Task: estimate the r²SCAN result for V on Ge's site at the I3 (T2) stacking fault on (0001) in Ge (P63/mmc) (charge +1) (remark: the charge may not stay on the guest).
Answer: magnetic moment of V at the site nearest the fault plane 2.06 μB and m_V away from the fault (bulk-like site) 2.06 μB